Q: What does LDA give for Sb_Sn in ordered Sn₀.₅Ge₀.₅O₂ (Pmn2₁) (1 in 4) (remark: doubtful: it includes the strain energy of another functional's geometry)?
A: The substitutional energy is 1.8 eV.

Q: What does rev-vdW-DF2 give for P_Te (site 1 of 3) in VMoSeTe₃ (P3m1) (1 in 12)?
A: The substitutional energy is 0.4 eV.

Q: What does GGA-PBEsol give for Pb_Ba in cubic SnBaO₃ (1 in 7)?
A: The substitutional energy is 4.2 eV.

Q: What does SevenNet-l3i5+D3(BJ) (machine-learned potential) give for In substituting for Cd (next to 3 Se and 1 Te) in Cd3Hg3Se2Te4 (P3m1) (1 in 9)?
A: The substitutional energy is 0.2 eV.

Task: estimate the GGA-PBE result for As_Ge in WGeSi (C2/m) (1 in 12) (remark: doubtful: it includes the strain energy of another functional's geometry).
Answer: substitutional energy 0.3 eV

Q: What does MACE-MPA-0 (machine-learned potential) give for Ga_In in InF₃ (R-3c) (1 in 8)?
A: The substitutional energy is -0.2 eV.

Q: What does GGA-PBEsol give for Ga_Si in Mo₅B₂Si (Fmmm) (1 in 4)?
A: The substitutional energy is 1.1 eV.

Task: estimate the GGA-PBEsol result for Ge substituting for Ga (site 1 of 2) in AlInGa2S6 (R3) (1 in 6).
Answer: substitutional energy 1.2 eV

Q: What does GGA-PBE give for P substituting for O (3-fold site) in HfO2 (Pca21) (1 in 16) (remark: doubtful)?
A: The substitutional energy is 7.9 eV.

Task: estimate the GGA-PBE result for Ge_Ga (next to 1 As, 3 In and 3 Li) in Ga₂InLi₂As (P3m1) (1 in 12) (remark: doubtful: it includes the strain energy of another functional's geometry).
Answer: substitutional energy 0.3 eV

Task: estimate the LAK result for Sn substituting for Y in YF3 (Pm-3m) (1 in 8) (remark: doubtful: it includes the strain energy of another functional's geometry).
Answer: substitutional energy 8.0 eV

Q: What does r²SCAN give for Al_Si (site 2 of 3) in WSiC₂ (P3m1) (1 in 12)?
A: The substitutional energy is 0.0 eV.

Q: What does PET-OMAD-S (machine-learned potential) give for In_Zn in kesterite-type SnZnCu₂S₄ (1 in 4)?
A: The substitutional energy is 0.9 eV.

Q: What does r²SCAN give for S substituting for Ge (next to 3 Ge and 1 Si) in SiGe (P21/m) (under +2% of biaxial strain in the (001) plane ({110} on the underlying cubic axes), 1 in 16) (remark: doubtful: it includes the strain energy of another functional's geometry)?
A: The substitutional energy is 1.5 eV.

Task: estimate the MACE-MPA-0 (machine-learned potential) result for Pb_Sc (site 2 of 2) in InSc₂YN₄ (I-4m2) (1 in 8).
Answer: substitutional energy 6.4 eV

Q: What does PBE+D3(BJ) give for Al substituting for Si (site 2 of 2) in 4H-SiC (P63mc) (1 in 16) (remark: doubtful: it includes the strain energy of another functional's geometry)?
A: The substitutional energy is 1.8 eV.